Cs2Ge2Cl3I3 [P-4m2, tetragonal] / r2SCAN / hole mass (harmonic mean over directions) 0.048 m_e
Zn3InAlO6 [R3m, rhombohedral], (0001) in-plane biaxial strain of -2% / PBEsol / hole mass (harmonic mean over directions) 1.123 m_e / energy relative to the unstrained cell 8.398 meV/atom / mean in-plane stress, positive in tension -5.796 GPa